First-principles data

Task: estimate the harmonic transition-state theory on rev-vdW-DF2 result for the decomposition of surface-bound RuOF<sub>4</sub> to surface-bound RuOF<sub>3</sub> and F on Ru(0001) with 7.9 coadsorbed NH per nm² (surface cell area 1.02 nm²) (remark: this method missed its lab check on clean surfaces' barriers; the barrier may be too high, as the path starts above the reactants' lowest state; the layer rearranges into a higher form than its reference, and a lower one may exist; may be too fast, as any rise to the separated fragments isn't counted).
Answer: log10 γ (reaction probability per gas-phase collision with the surface, no blocking by the layer, 300 °C) 0.0

Q: What does harmonic transition-state theory on r2SCAN+rVV10//rev-vdW-DF2 give for the decomposition of surface-bound CH<sub>3</sub>CH(CH<sub>3</sub>)OH to surface-bound CH<sub>3</sub>C(CH<sub>3</sub>)OH and H on Mo(110) with 1.7 coadsorbed C<sub>6</sub>H<sub>6</sub> per nm² (surface cell area 1.75 nm²) (remark: the same calculation in rev-vdW-DF2 missed its lab check on clean surfaces' barriers; any barrier to entering the layer is left out; may be too fast, as any rise to the separated fragments isn't counted)?
A: The log10 γ (reaction probability per gas-phase collision with the surface, no blocking by the layer, 300 °C) is -3.2.

Q: What does harmonic transition-state theory on r2SCAN+rVV10//rev-vdW-DF2 give for the reaction Rh(cod)(Cp)* → Rh(Cp)* + cod* on Rh(111) precovered with 7.6 O per nm² (1.57 nm² cell, cod: 1,5-cyclooctadiene) (remark: the same calculation in rev-vdW-DF2 missed its lab check on clean surfaces' barriers; the layer has a lower arrangement that the search missed; the saddle has no imaginary mode on a rigid slab; the energy of spin polarization is rev-vdW-DF2's; the search may have missed a lower arrangement of the layer; DFT didn't follow the whole path; the slab's lower magnetic state isn't used; may be too fast, as any rise to the separated fragments isn't counted)?
A: The log10 γ (reaction probability per gas-phase collision with the surface, no blocking by the layer, 300 °C) is -9.1.

Task: estimate the harmonic transition-state theory on r2SCAN+rVV10//rev-vdW-DF2 result for the reaction AlI3* → AlI2* + I* on Al-terminated θ-CuAl2(001) precovered with 2.2 dmap per nm² (1.83 nm² cell, dmap: 1-dimethylamino-2-propoxide) (remark: the same calculation in rev-vdW-DF2 missed its lab check on clean surfaces' barriers; the surface itself rearranges; any barrier to entering the layer is left out; may be too fast, as any rise to the separated fragments isn't counted).
Answer: log10 γ (reaction probability per gas-phase collision with the surface, no blocking by the layer, 300 °C) 0.0

Task: estimate the harmonic transition-state theory on r2SCAN+rVV10//rev-vdW-DF2 result for the reaction Ti(CH3)2Cp2* → Ti(CH2)(CH3)Cp2* + H* on Si-terminated C54-TiSi2(111) precovered with 5.5 I per nm² (surface cell area 1.82 nm²) (remark: the same calculation in rev-vdW-DF2 missed its lab check on clean surfaces' barriers; the layer rearranges into a higher form than its reference, and a lower one may exist; may be too fast, as any rise to the separated fragments isn't counted).
Answer: log10 γ (reaction probability per gas-phase collision with the surface, no blocking by the layer, 300 °C) -11.0

Q: What does harmonic transition-state theory on rev-vdW-DF2 give for the decomposition of surface-bound Ir(CH<sub>2</sub>CHCH<sub>2</sub>)<sub>3</sub> to surface-bound Ir(CH<sub>2</sub>CHCH<sub>2</sub>)<sub>2</sub>(CH<sub>2</sub>CHCH) and H on Ir(111) with 3.1 coadsorbed CH<sub>2</sub>CHCH<sub>2</sub> per nm² (surface cell area 1.61 nm²) (remark: this method missed its lab check on clean surfaces' barriers; the barrier may be far too high, as the path may not begin at the reactant's lowest pose; any barrier to entering the layer is left out; may be too fast, as any rise to the separated fragments isn't counted)?
A: The log10 γ (reaction probability per gas-phase collision with the surface, no blocking by the layer, 300 °C) is -1.8.

Q: What does harmonic transition-state theory on RPBE//rev-vdW-DF2 give for the reaction SiH3N(CH3)2* → SiH2N(CH3)2* + H* on Si-terminated CoSi2(111) precovered with 1.8 PF3 per nm² (1.12 nm² cell) (remark: any barrier to entering the layer is left out; may be too fast, as any rise to the separated fragments isn't counted)?
A: The log10 γ (reaction probability per gas-phase collision with the surface, no blocking by the layer, 300 °C) is -12.8.

Q: What does harmonic transition-state theory on rev-vdW-DF2 give for Al(CH<sub>3</sub>)Cl<sub>2</sub>(a) → Al(CH<sub>3</sub>)Cl(a) + Cl(a) on the Co(0001) facet (remark: this method missed its lab check on barriers; further bonds break past the saddle)?
A: The log10 of the reactive uptake coefficient per gas-surface collision at T = 300 °C is 0.0.